DFT results

PET-OMat-S (machine-learned potential) predicts that TiTaRuCu in P4mm, no. 99 has a lowest zone-center optical phonon frequency (negative if imaginary) of 117.1 cm-1.
PET-OMAD-S (machine-learned potential) predicts that a 2D sheet of SbInSe2Te (+2% biaxial strain in its plane) has a lowest zone-center optical phonon frequency (negative if imaginary) of 26.17 cm-1.
DFT-PBEsol gives B2 NiAl (+1.6% biaxial strain in the (111) plane, other dimensions held) a lowest zone-center optical phonon frequency (negative if imaginary) of 276.9 cm-1.
MACE-MPA-0 (machine-learned potential) predicts that CoPt2NiSi4 in Pm, no. 6 has a lowest zone-center optical phonon frequency (negative if imaginary) of 87.68 cm-1.
DFT-PBEsol predicts that a 2D sheet of NbSSe (on the lattice of MoSSe) has a lowest zone-center optical phonon frequency (negative if imaginary) of 163.6 cm-1.
MACE-MPA-0 (machine-learned potential) predicts that WMoSi4 in I41/amd, no. 141 has a lowest zone-center optical phonon frequency (negative if imaginary) of 126.7 cm-1.
DFT-PBEsol gives ScAlN2 in C2/m, no. 12 (-0.8% biaxial strain in the (010) plane) a lowest zone-center optical phonon frequency (negative if imaginary) of 234.8 cm-1 and an average high-frequency dielectric constant of 8.077.
AM05 gives Mg2SeTe in R3m, no. 160 a lowest zone-center optical phonon frequency (negative if imaginary) of 46.02 cm-1.
SevenNet-l3i5+D3(BJ) (machine-learned potential) gives NaLiAl2O4 in C2/m, no. 12 a lowest zone-center optical phonon frequency (negative if imaginary) of 205.9 cm-1.
MACE-MPA-0 (machine-learned potential) gives Ta3Ni3Ge2Si in P-6, no. 174 a lowest zone-center optical phonon frequency (negative if imaginary) of 75.42 cm-1.
optB88-vdW gives LiAlTe2 in R-3m, no. 166 a lowest zone-center optical phonon frequency (negative if imaginary) of 54.71 cm-1.
PET-OMat-S (machine-learned potential) gives WNb3 in P4/mmm, no. 123 (-0.8% biaxial strain in the (100) plane) a lowest zone-center optical phonon frequency (negative if imaginary) of 130.5 cm-1.
DFT-PBE predicts that Ca3GeAs in Pm-3m, no. 221 has a lowest zone-center optical phonon frequency (negative if imaginary) of -26.12 cm-1.
rigid-ion Morse (force field) gives ZrGeO4 in P21 (remark: doubtful: it relaxed to a cell whose proportions differ from the given one's by over 8%) a lowest zone-center optical phonon frequency (negative if imaginary) of 96.75 cm-1.
SevenNet-0 (machine-learned potential) predicts that HfGe2SiO8 in P3, no. 143 has a lowest zone-center optical phonon frequency (negative if imaginary) of -77.97 cm-1.
PET-OMAD-S (machine-learned potential) gives In3GaN3As in Amm2, no. 38 a lowest zone-center optical phonon frequency (negative if imaginary) of 62.79 cm-1.